{"formula": "hydroxylated α-Al2O3(0001) termination with 15.3 μ-OH/nm²", "case": "O atom (in CH3AlClO3; bonded to O and Al; accepting an H bond from O) of the adsorbed product of the step O-AlMeCl* + O3 → O-AlCl(OOOMe)* (earlier: AlMe2Cl monomer binds at O-H and loses Me as CH4), at a coverage of 0.73/nm²", "xc": "r²SCAN on r²SCAN+rVV10 geometries", "remark": "the product may have lower forms; less sure, as electrons probably drifted into a level that the hole pulls down", "final-state Bader charge of O, including the core-hole charge [e]": -0.38, "Bader electrons gained by the adsorbate upon core-hole creation (overestimates the charge transfer)": 0.16}
{"formula": "polar orthorhombic (Pca21) ZrO2 with Na on 6.25% of the cation sites and compensating vacancies on 4.69% of the O sites", "case": "stress-free, one quasi-random Zr30Na2O61 cell, single domain, axis 1 the long one and 3 along the polarization as counted from fluorite", "xc": "GGA-PBEsol", "remark": "not checked against measurements", "e33 [C/m2]": -0.72, "e31 [C/m2]": -0.64, "e32 [C/m2]": -1.41, "e15 [C/m2]": 0.04, "e24 [C/m2]": 0.62}
{"formula": "gaseous TeH(NHMe)", "case": "name: hydrido(methylamido)tellurium", "xc": "binary-encounter-Bethe (BEB) theory on G0W0 levels//ωB97X-D3(BJ)", "remark": "this method missed its lab check", "total electron-impact ionization cross section at the peak [Å²]": 11.6}
{"formula": "clean germanium (100) surface with p(2×2) dimer buckling", "case": "band of the rock of CH3 bonded to Si (mixed with the antisymmetric Si-C stretch of CH3 bonded to Si; the 3rd highest in wavenumber of 3 such; 2 modes per cell) at the reacting site after the step SiMe3(NMe2) → SiMe3* + NMe2*, supercell cross-section 1.3 nm²", "xc": "GGA-PBEsol", "remark": "not checked against measurements; the product may have lower forms; rough, from few k-points", "total in-plane IR intensity per cell (both components added) [km/mol]": 33}
{"formula": "adsorbate-free W(110)", "case": "surface W atom (bonded to H and 10 W, and to C and Al of the adsorbate; 0.1 Å above the adsorbate-free surface's top heavy atom) beside intact adsorbed AlEt3, at a coverage of 0.88/nm²", "xc": "r²SCAN on r²SCAN+rVV10 geometries", "remark": "at best metastable, as a reacted form is lower", "Bader charge on W in the ground state [e]": 0.02, "final-state Bader charge of W, including the core-hole charge [e]": -0.61}
{"formula": "aqueous conversion of [Cr(SO4)(OH)(H2O)4] (octahedral, quartet, ligand bound by 1 sulfuryl O) to [Cr(SO4)(OH)(H2O)3] (octahedral, quartet, ligand bound by 2 sulfuryl O)", "case": "balanced by liquid water; ligand, in any protonation state: sulfate", "xc": "r²SCAN-D4/SMD//B3LYP-D4 with no outer waters", "remark": "not checked against measurements", "standard Gibbs energy change (ΔG°, 25 °C) [kJ/mol]": 14.4}
{"formula": "interstitially incorporated Ti in amorphous HfO2", "case": "ground-state site in each structural model, averaged over models", "xc": "DD-PBE0 on r²SCAN geometries", "remark": "not checked against measurements; a learned potential made the glass", "ε(4+/3+) − Ev [eV]": 3.64}
{"formula": "BaF2(111)", "case": "reaction Ba* + 2 F* + SiH4(g) → Ba vacancy + BaHF(g) + SiH3F(g) at a top Ba atom (originally bonded to 7 F), 1.48 nm² cell", "xc": "rev-vdW-DF2//r²SCAN+rVV10", "remark": "r2SCAN+rVV10 missed its lab check on which materials etch", "total reaction energy per atom removed [eV]": 6.75}
{"formula": "CH3CHOH adsorbed at Ru(0001) with 1.9 nm⁻² of pre-adsorbed chd", "case": "1.59 nm² cell, chd: 1,3-cyclohexadiene", "xc": "r²SCAN+rVV10//rev-vdW-DF2", "remark": "the same calculation in rev-vdW-DF2 missed its lab check on clean surfaces; the clean surface's cell may differ in width", "adsorption energy relative to that on the clean surface (positive = destabilized) [eV]": 0.32}
{"formula": "adsorbate-free CoSi2(111) cut to expose an intact Si-Co-Si sandwich layer", "case": "N atom (bonded to 2 C and Al, and to Si of the surface; one of 2 alike) of intact adsorbed Al(NMe2)3, at a coverage of 0.91/nm²", "xc": "r²SCAN+rVV10", "length of the shortest nitrogen–carbon bond [Å]": 1.48, "longest N-C bond distance [Å]": 1.49, "N–Al bond length [Å]": 2.01, "bond length between adsorbate N and surface Si [Å]": 1.91, "vertical offset Δz from the highest non-H atom of the pre-adsorption surface [Å]": 2.0}
{"formula": "short-circuited Au(001)/PbZr0.5Ti0.5O3(001)/Au(001) capacitor with a tetragonal P4mm film", "case": "17 cation planes thick, ending in PbO, ordered alloy, fcc Au strained to fit the film, abrupt single-domain model, planes counted from the interface that the polarization points away from", "xc": "r²SCAN+rVV10", "remark": "not checked against measurements", "g(EF) for cation layer 7 [per eV per cation]": 6.4e-07, "g(EF) for cation layer 8 [per eV per cation]": 2.4e-06, "g(EF) for cation layer 9 [per eV per cation]": 1e-07, "g(EF) for cation layer 10 [per eV per cation]": 1.4e-06, "g(EF) for cation layer 11 [per eV per cation]": 7.6e-07, "g(EF) for cation layer 12 [per eV per cation]": 2e-05}
{"formula": "α-SnO", "sg": "P4/nmm", "case": "interstitial H next to interstitial H, charge +2, C1 symmetry, local vibrational mode: the 3rd highest of 6, a bend or wag of H across its bond to O", "xc": "r²SCAN", "remark": "the structure may be metastable in r2SCAN", "mode frequency (harmonic) [cm-1]": 1032, "wavenumber ν̃ in the harmonic approximation for ²H on both H sites of the defect [cm-1]": 739}
{"formula": "amorphous In-Ga-Zn oxide (In:Ga:Zn = 1:3:6)", "case": "Zn atom (bonded to 4 O; 3.33 Å from the defect) at an O vacancy with one H 3.6 Å away (charge -1; as H on metal; the missing O was bonded to 4 Zn; the metals nearest to the vacant site are Zn at 1.6 Å, In at 1.6 Å, Zn at 1.9 Å, Zn at 3.3 Å and Zn at 3.5 Å)", "xc": "HSE06 on r²SCAN geometries", "remark": "such values missed their lab check; a learned potential made the glass; metals trap two of the electrons, and in HSE06 such forms are almost never as stable as charge +1; the sign means little, as η is near 1", "⁶⁷Zn quadrupole coupling constant (C_Q) [MHz]": -28.6}
{"formula": "low-density amorphous InGaZnO4 (5.24 g/cm³)", "case": "O atom (bonded to 3 In and 1 Zn; 2.74 Å from the defect) at an O vacancy with one H 2.5 Å away (charge -1; as H on metal; the missing O was bonded to 2 In and 2 Zn; the metals nearest to the vacant site are In at 1.7 Å, Zn at 1.8 Å, In at 2.1 Å, Zn at 2.3 Å and Ga at 3.4 Å)", "xc": "r²SCAN", "remark": "not checked against measurements; a learned potential made the glass; it may ionize in a larger cell; metals trap two of the electrons, and in HSE06 such forms are almost never as stable as charge +1; without the cell's charged background, about 0.2 eV higher per unit of positive charge; with the core hole its sign may differ", "initial-state O 1s core-level binding energy shift relative to the O average in the defect-free film [eV]": -0.16, "O 1s BE shift (initial state only, same atom, defective minus pristine) [eV]": 0.00}
{"formula": "Ruddlesden-Popper Ba4Zr3O10", "case": "(001) film at 0% biaxial strain, space group Cmce, the ideal Ruddlesden-Popper cell's axes a ≤ b", "xc": "GGA-PBEsol", "remark": "not checked against measurements; its symmetry isn't settled", "lattice parameter a [Å]": 4.182, "b lattice parameter [Å]": 4.182, "c lattice parameter [Å]": 29.985, "V per formula unit [Å^3]": 262.25, "mean octahedron–anion–octahedron bond angle [°]": 174.2}
{"formula": "gaseous Hf(NMe2)3(OAc)", "case": "name: (acetato)tris(dimethylamido)hafnium", "xc": "G0W0@ωB97X-D3(BJ)//ωB97X-D3(BJ)", "remark": "not checked against measurements", "ionisation energy of occupied level 13, counted from the highest, degenerate levels grouped [eV]": 14.8, "ionisation energy of occupied level 14, counted from the highest, degenerate levels grouped [eV]": 15.0, "ionisation energy of occupied level 15, counted from the highest, degenerate levels grouped [eV]": 15.4, "ionisation energy of occupied level 16, counted from the highest, degenerate levels grouped [eV]": 15.7, "ionisation energy of occupied level 17, counted from the highest, degenerate levels grouped [eV]": 16.1, "ionisation energy of occupied level 18, counted from the highest, degenerate levels grouped [eV]": 16.4}